DFT results

α-cristobalite SiO2(101) with 4.9 single silanols per nm², gain peak (mostly the antisymmetric deformation of CH3 bonded to Si) in the infrared difference spectrum (after less before, reacting groups only, field normal to the surface, 20 cm-1 line width) of the step Hf-O-H* + SiMe3(NMe2) → Hf-O-SiMe3* + HNMe2 (earlier: HfCl4 binds at O-H and loses Cl as HCl, then H2O replaces the grafted group's Cl with OH, releasing HCl (three times)), 1.6 nm² cell by r2SCAN+rVV10 (remark: not checked against measurements; the product may have lower forms) -> infrared intensity gained (per cell, as that of one line of the same height) 3.0 km/mol